Calculations on Al₃As₂Y₂ (space group C2/m, no. 12) with PET-MAD-S 1.6 (machine-learned potential) yield a formation enthalpy of -0.75 eV atom⁻¹.

Calculations on a neutral missing La atom (V_{La}) in cubic Laves phase Ir₂La (supercell size: 24 atoms) with DFT-PBE (remark: doubtful: the average over energy may be far from the value at the Fermi level itself, and can even change the other way) yield a density of electronic states g(E) within roughly 0.4 eV on either side of the Fermi level of 0.769 states/eV per atom.

Calculations on the (010) surface of NbW2Mo2 (space group Fmmm) (6.7 Å film) with DFT-PBE (remark: doubtful: it includes the strain energy of another functional's geometry) yield a specific surface energy of 2.95 J/m².

Experiment gives SiC (4H, P63mc) an electron affinity of 3.1 eV. With DFT-HSE06, we obtain for the (112̄0) face of silicon carbide (space group R3̄m, no. 166) (t_film = 13.9 Å) (remark: doubtful: the step to a band edge, which was taken from another method's bands, may not hold here) a CBM depth below vacuum of 4.91 eV.

With PET-OMAD-S (machine-learned potential), we obtain for a Ge-for-Sb substitution (Ge_{Sb}) (site 2 of 6) in GaIn₂Sb₃ (space group Pm, no. 6) (1 out of 12) a substitution energy E_sub of 0.62 eV.

With DFT-PBE, we obtain for a Te-for-S substitution (Te_{S}) in spinel tricobalt tetrasulfide (with 6.25% tellurium) a density of electronic states g(E) within roughly 0.4 eV on either side of the Fermi level of 0.628 states/eV per atom.

Calculations on neutral antisite Te on the Se sublattice (Te_{Se}) in a sheet of GeSb₂SeTe₃ (supercell size: 28 atoms) with DFT-PBEsol (remark: doubtful) yield a CBM depth below vacuum of 4.12 eV.

With RPBE, we obtain for the (101̄0) face of vanadium mononitride (space group P6₃/mmc, no. 194) (t_film = 7.1 Å) a specific surface energy of 1.99 J/m².